Computed values

* elpasolite Cs₂NaScF₆: HSE06 calculated minimum direct band gap 9.46 eV
* ScCoSn [Pnma], no spin: r²SCAN formation energy from the elements -0.4 eV atom⁻¹
* defect chalcopyrite mercury gallium telluride: r²SCAN elastic shear modulus 18 GPa, E 45 GPa
* NdFeAl4 [Pmma]: r²SCAN elastic shear modulus 64 GPa, E 155 GPa
* TiVN [P4/nmm]: r²SCAN compression modulus 242 GPa
* BaSnS₂ [P2₁/c]: HSE06 calculated minimum direct band gap 2.36 eV, D_calc 4.48 g cm⁻³, energy relative to the most stable decomposition products -21 meV/atom [lab value: band gap 2.4 eV (monoclinic), density 4.65 g/cm³ (monoclinic, calculated from X-ray cell)]
* IrSbS [Pca2₁], start: r²SCAN, carriers: electrons: G0W0 from r2SCAN, with spin-orbit coupling where it matters, averaged at 300 K, over all directions average electron effective mass me* from G0W0 0.62 m0
* Sr2CaAsN [Imma]: diffusion Monte Carlo on cohesion (with LDA's fixed nodes) cohesive energy E_coh from diffusion quantum Monte Carlo 3.64 eV atom⁻¹
* cubic K₂LiAlF₆ (210) [Fm3̄m]: r²SCAN γ_surf 0.6 J m⁻²
* CaCo₂O₄ [I4₁/a]: r2SCAN+U magnetization M 0.0 μB/atom
* ordered Sn₀.₇₅Ge₀.₂₅ (211) [P4̄m2]: r²SCAN γ_surf 0.7 J m⁻²
* Ta₃Pd₇Au₂ [I4/mmm]: r²SCAN magnetization M 0.0 μB/atom